DFT results

Compound, Space group, System, Method, Remark, Result
tetragonal VCo₃Ga₄, #123, -, HSE06, -, C33 244.1 GPa; C44 128.4 GPa; polycrystalline Poisson's ratio ν (Hill average) 0.284; v_L (polycrystal) 6.044 km/s; shear sound speed (polycrystalline) 3.319 km/s; Θ_D (elastic) 480.7 K
monoclinic PbHgSeTe, #8, -, PBEsol, -, ΔH_f -0.23 eV atom⁻¹
tetragonal Ta₃Nb₄, #139, -1.5% biaxial strain in the (110) plane, r2SCAN+D3(BJ), -, atomic volume 17.5 A^3/atom
trigonal RbIrTe₂, #164, -, HSE06, -, ΔH_f -0.70 eV atom⁻¹
trigonal TiTa₂V₃N₆, #156, -, PBEsol, -, ΔH_f -1.34 eV atom⁻¹
monoclinic Ca₂OBrI, #12, -, PBEsol, -, atomic volume 27.4 A^3/atom
InAl3BAs5, R3m, -, PET-OMat-S (machine-learned potential), -, VRH shear modulus G 35.48 GPa; modulus of elasticity (Hill average) 90.46 GPa; C11 111.6 GPa; C12 42.18 GPa; C13 37.69 GPa; C33 147.5 GPa
tetragonal NiPd₄Al₅, #123, on the lattice of NiCu4Al5, r2SCAN, -, DOS near E_F (about ±0.2 eV) 0.300 states/eV per atom
tetragonal Rb₂BeO₂, #139, -, PBEsol, -, bulk modulus B 31 GPa
vulcanite copper(II) telluride, #59, +4.5% biaxial strain in the (001) plane, rVV10, doubtful, strain energy 16.61 meV per atom
triclinic HfSnPtSe₃S₃, #1, -, rVV10, -, bulk modulus B 34 GPa
tetragonal MoCr₇, #139, +1% biaxial strain in the (001) plane, r2SCAN, -, atomic volume 12.1 A^3/atom
monoclinic Ag₂ZnGeS₃Te, #8, on the lattice of Ag2ZnSnS3Te, r2SCAN+rVV10, -, calculated minimum direct band gap 0.341 eV
rhombohedral CaAu₄Sb₂, #166, -, rSCAN, -, DOS near E_F (about ±0.2 eV) 0.193 states/eV per atom
Nb2Pt, I4/mcm, -, r2SCAN, -, atomic volume 17.7 A^3/atom
orthorhombic ordered Mg₀.₅Cd₀.₅O, #59, -, SCAN, -, calculated minimum direct band gap 2.146 eV